compound; case; theory; result
reactant adduct in the vapor-phase ligand-exchange step Co(CH2CHCH2)(CO)3 + AlI3 → CoI(CO)3 + Al(CH2CHCH2)I2; singlet spin state; ωB97X-D3(BJ); "length of the Co–C bond that is cleaved in the reaction 2.02 Å; Mayer bond index of the Co-C bond that the reaction cleaves 1.96; length of the Al–I bond that is cleaved in the reaction 2.49 Å; Mayer bond index of the Al-I bond that the reaction cleaves 1.10; r_Co–I (bond formed during the reaction) 4.08 Å; MBO of the Co–I bond that forms in the reaction 0.04"
beta-gallium oxide; lithium substitutional on gallium, charge 0, spin 1, on the Ga site with 4 O at a mean 1.84 Å, about C1 symmetry, nucleus: O with 2 Ga at 1.89 to 2.01 Å and 1 Li at 1.94 Å, 2.98 Å from the atom with the most spin; HSE; atomic p spin population ρp (PAW sphere) 0.675 electrons